| crystal | system | functional | remark | result |
|---|---|---|---|---|
| otherwise H-saturated Si(110) surface | band of the bend of SiH bonded to three Si (4 modes per cell) at the reacting site after the step H2O(g) → OH* + H* (at two bonded surface atoms (bare Si and bare Si)), supercell cross-section 1.3 nm² | PBEsol | the product may have lower forms | mean harmonic wavenumber weighted by IR intensity 599 1/cm |
| hydroxylated monoclinic HfO2(-111), with 2.3 terminal OH and 2.3 bridging OH per nm² | band of the bend of OH bonded to two Hf (the highest in wavenumber of 4 such; one mode per cell) at the reacting site after the step O-H* + SiCl4 → O-SiCl3* + HCl, 1.3 nm² cell | PBEsol | such values missed their lab check in r2SCAN+rVV10; the product may have lower forms | band position (harmonic approximation) 1103 1/cm |
| α-cristobalite SiO2(101) with 4.9 single silanols per nm² | band of the umbrella of CH3 bonded to C (one mode per cell) at the reacting site after the step O-MoCl4* + BEt3 → O-MoEtCl3* + BEt2Cl (earlier: MoCl5 binds at O-H and loses Cl as HCl), 1.6 nm² cell | rev-vdW-DF2 | such values missed their lab check in r2SCAN+rVV10; the product may have lower forms | band position (harmonic approximation) 1336 1/cm |
| bare Ru(0001) | band of the N-C stretch of CH3 bonded to N (one mode per cell) at the reacting site after the step NMe2* → NMe* + CH3* (earlier: NMe2 is adsorbed alone), 1.0 nm² cell | rev-vdW-DF2 | such values missed their lab check in r2SCAN+rVV10; the product may have lower forms | band position (harmonic approximation) 1049 1/cm |
| Ir(111) with fcc-site O at one-quarter-monolayer coverage in a (2×2) arrangement | band of the C-C stretch of CH bonded to two C, Ir and Pt (mixed with the C-C stretch of CH bonded to two C and Pt; bend of CH bonded to two C, Ir and Pt; one mode per cell) at the reacting site after the step Pt(MeCp)Me3 → C9H15Pt* + H* (Pt(MeCp)Me3 dissociates at a C-H bond of the ring's methyl), supercell cross-section 1.0 nm² | PBEsol | such values missed their lab check in r2SCAN+rVV10; the product may have lower forms | band position (harmonic approximation) 1288 1/cm |
| GaN | Ge-F pair (Ge(Ga)–F(i)), charge 0, Cs symmetry, local vibrational mode: the highest of 8 found about its light atoms, mostly of atoms other than the defect's F | PBEsol at r2SCAN's lattice | further local modes may be missing | harmonic wavenumber ν̃ 783 1/cm |
| β-Si3N4(0001) surface terminated with 6.0 NH2 and 6.0 NH per nm² | band of the rock of CH3 bonded to Si (the lower in wavenumber of 2 such; one mode per cell) at the reacting site after the step N-H* + SiMe3(NMe2) → N-SiMe2(NMe2)* + CH4, supercell cross-section 1.5 nm² | r2SCAN+rVV10 | such values missed their lab check in r2SCAN+rVV10; the product may have lower forms | band position (harmonic approximation) 749 1/cm; harmonic wavenumber ν̃ of the deuterated analogue (D instead of H) 575 1/cm |